Compound	Case	Functional	Remark	Solution energy (taking up fluorite CeO2 and giving off rutile TiO2) [eV per Ce]	Vacuum-level step change ΔΔE_vac (doped minus undoped, dopant side minus opposite side) [eV]
freestanding rutile-type TiO2 (P42/mnm) nanosheet with (110) faces and a thickness of 6 cation layers	bare 2×1 supercell of 38 Å² with 1 Ce substituting for Ti, dopants in cation layer 2 from the surface	PBEsol on r2SCAN+rVV10 geometries	not checked against measurements	1.869	0.38